Simulation summary

Compound  Space group  System  Theory  Remark  Result  lab value
BaPtGaSn₂  I4mm, No. 107  yttrium on the barium site, 1-in-5 replacement  DFT-PBEsol  -  electronic density of states near the Fermi level (within about 0.4 eV) 0.319 states/eV per atom  -
NiCu₃Al₂  C2/m, No. 12  -  DFT-r2SCAN  -  electronic density of states near the Fermi level (within about 0.4 eV) 0.540 states/eV per atom  -
ScHf₂ZrN₄  P2/m, No. 10  oxygen on the nitrogen site (next to 3 Hf, 1 Sc and 2 Zr), 1-in-16 replacement  DFT-r2SCAN  -  electronic density of states near the Fermi level (within about 0.4 eV) 0.276 states/eV per atom  -
antiperovskite tetramanganese nitride  Pm-3m, No. 221  -  BEEF-vdW  -  electronic density of states near the Fermi level (within about 0.4 eV) 1.295 states/eV per atom; DOS spin polarization near E_F 24.00 %; maximum atom-resolved spin moment 3.491 μ_B  ordered moment 3.7 μB (for Mn, 300 K, corner Mn site, neutron diffraction)
Ir₂Ni  Pnma, No. 62  neutral iridium vacancy defect (site 2 of 2), supercell size: 24 atoms  vdW-DF3-opt2  -  electronic density of states near the Fermi level (within about 0.4 eV) 1.399 states/eV per atom  -
Co₂ZrSi₂  I4/mmm, No. 139  -  BLYP  -  electronic density of states near the Fermi level (within about 0.4 eV) 0.566 states/eV per atom  -
α-iron disilicide  -  niobium on the silicon site, 1-in-16 replacement  DFT-PBEsol  -  electronic density of states near the Fermi level (within about 0.4 eV) 0.485 states/eV per atom  -
Ti₅Se₈  C2/m, No. 12  neutral titanium vacancy defect (site 2 of 3), supercell size: 26 atoms  GFN1-xTB (tight binding)  doubtful: it relaxed to a cell whose proportions differ from the given one's by over 8%  electronic density of states near the Fermi level (within about 0.4 eV) 2.157 states/eV per atom  -
AuAl  P-31m  Cd substituting for Al, 1 in 18  HSE03  -  electronic density of states near the Fermi level (within about 0.4 eV) 0.200 states/eV per atom  -
NbMo₈  I4/mmm, No. 139  neutral carbon interstitial defect, supercell size: 27 atoms  DFT-PBEsol  -  electronic density of states near the Fermi level (within about 0.4 eV) 0.647 states/eV per atom  -
Ca2MgAu  P4/mmm  neutral Mg vacancy, 32-atom cell  DFT-r2SCAN  -  electronic density of states near the Fermi level (within about 0.4 eV) 0.664 states/eV per atom  -
Sr₂Au₃AgAl₄  C222, No. 21  cadmium on the aluminum site (site 3 of 3), 1-in-12 replacement  DFT-r2SCAN  -  electronic density of states near the Fermi level (within about 0.4 eV) 0.447 states/eV per atom  -
Pd₅Se₄  P2₁/c, No. 14  -  optB88-vdW  -  electronic density of states near the Fermi level (within about 0.4 eV) 0.432 states/eV per atom  -
rock-salt hafnium(III) nitride  -  cadmium on the hafnium site, 3.7% Cd-doped  rev-vdW-DF2  -  electronic density of states near the Fermi level (within about 0.4 eV) 0.266 states/eV per atom  -
Mg₂WRh₃  P4/mmm, No. 123  neutral oxygen interstitial defect, supercell size: 24 atoms  optB86b-vdW  -  electronic density of states near the Fermi level (within about 0.4 eV) 0.623 states/eV per atom  -
Pt₆In₈Si  R-3, No. 148  -  DFT-r2SCAN  -  electronic density of states near the Fermi level (within about 0.4 eV) 0.234 states/eV per atom; Voigt–Reuss–Hill shear modulus 46.89 GPa; Hill-averaged Young's modulus 125.5 GPa; C11 181.7 GPa; C12 107.8 GPa; C13 97.08 GPa  -
Au3Cu  Pm-3m  Sb substituting for Au, 1 in 24  r2SCAN+D3(BJ)-ATM  doubtful  electronic density of states near the Fermi level (within about 0.4 eV) 0.306 states/eV per atom  -
LaRhSi3  I4mm  -  DFT-r2SCAN  -  electronic density of states near the Fermi level (within about 0.4 eV) 0.312 states/eV per atom  -
Ga₇Al₃  P-1, No. 2  germanium on the gallium site (site 4 of 4), 1-in-28 replacement  DFT-r2SCAN  doubtful: the cells may differ in a second way, such as a distortion that only some of them made, so their differences needn't come from the stated change  electronic density of states near the Fermi level (within about 0.4 eV) 0.349 states/eV per atom  -
Sc₄TeSe₃  Pmmm, No. 47  -  OFR2  -  electronic density of states near the Fermi level (within about 0.4 eV) 0.669 states/eV per atom  -
La₂Au₃Al₄Ge  P-4m2, No. 115  neutral aluminum vacancy defect (site 2 of 3), supercell size: 30 atoms  DFT-HSE06  -  electronic density of states near the Fermi level (within about 0.4 eV) 0.373 states/eV per atom  -
MgPd4In3  I4/mmm  Al substituting for Mg, 1 in 4  DFT-HSE06  -  electronic density of states near the Fermi level (within about 0.4 eV) 0.266 states/eV per atom  -
Sc₁₀Sb₃Te₃  P-62m, No. 189  chlorine on the tellurium site, 1-in-6 replacement  AM05  -  electronic density of states near the Fermi level (within about 0.4 eV) 0.870 states/eV per atom  -
SrAg₂Si₂  I4/mmm, No. 139  neutral strontium vacancy defect, supercell size: 25 atoms  DFT-r2SCAN  -  electronic density of states near the Fermi level (within about 0.4 eV) 0.349 states/eV per atom  -